First-principles data

With r2SCAN, from the optical spectrum, we obtain for Al9Ba5 [R-3m] a Drude plasma frequency of 2.93 eV.
Calculations on Ga8RuU2 [P4/mmm] with r2SCAN, from the optical spectrum yield a Drude plasma frequency of 3.23 eV.
With r2SCAN, from the optical spectrum, we obtain for CrB-type TaB a Drude plasma frequency of 5.13 eV.
With r2SCAN, from the optical spectrum, we obtain for cubic perovskite MoBaO3 a Drude plasma frequency of 3.17 eV.
Calculations on Ta3GaN4 [Pm-3m] with r2SCAN, from the optical spectrum yield a Drude plasma frequency of 8.76 eV.
Calculations on Ni5Mn3 [Cmmm] with r2SCAN, from the optical spectrum yield a Drude plasma frequency of 3.76 eV.
With r2SCAN, from the optical spectrum, we obtain for Sn2Ir2Mg [P-3m1] a Drude plasma frequency of 5.19 eV.
With r2SCAN, from the optical spectrum, we obtain for L12 Pt3Mn [Pm-3m] a Drude plasma frequency of 6.27 eV.